Q: What does ωB97M-V/SMD//B3LYP-D4 with no outer waters give for the [Mg(C2HO4)(H2O)4]⁺ cation in water (octahedral, singlet, ligand bound by 2 carboxyl O, protonated at carboxyl O; ligand, in any protonation state: oxalate)?
A: The Mg IAO atomic charge is 1.66 e, the total IAO charge on the oxalate ligand is -0.88 e, the average intrinsic atomic orbital (IAO) charge per coordinated water molecule is 0.06 e and the partial charge on the most positive H atom from intrinsic atomic orbital analysis is 0.444 e.